Simulation summary

Task: estimate the r²SCAN result for a V_Cr⁰ center (site 1 of 2) in Cr₄BiSe₈ (chromium bismuth selenide) in R-3m, No. 166 (26-atom host supercell, chemical potentials taken from the elemental phases).
Answer: defect formation energy 1.91 eV

Q: What does GGA-PBEsol give for a (10-10) slab of Y₆RuSb₂ (yttrium ruthenium antimonide) in P-62m, No. 189 (21.1 Å thick)?
A: The E_vac − EF is 3.09 eV.

Task: estimate the rev-vdW-DF2 result for a (100) slab of ScCoC₂ (scandium cobalt carbide) (about 12 Å thick, with iridium in place of the outermost cobalt).
Answer: E_vac − EF 4.59 eV

Task: estimate the BLYP result for an Ir_Cd center in hawleyite (CdS) (1-in-16 replacement).
Answer: calculated E_gap (HOMO-LUMO) 0.070 eV

Q: What does LDA give for a (110) slab of intermetallic MgNbCo₂ in P4/mmm, No. 123 (8.6 Å thick)?
A: The magnetic moment is 0.00 Bohr magnetons per atom.

Q: What does r²SCAN give for intermetallic Sc₃Zn₂Ga in P4/mmm, No. 123?
A: The N(E) within ~0.2 eV of EF is 0.701 states/eV per atom.

Q: What does HSE12s give for a 2D sheet of LuOBr?
A: The E_vac − E_VBM is 8.14 eV.

Q: What does r²SCAN give for SrNi2ZnF8 in Cmmm?
A: The formation energy per atom is -2.75 eV/atom.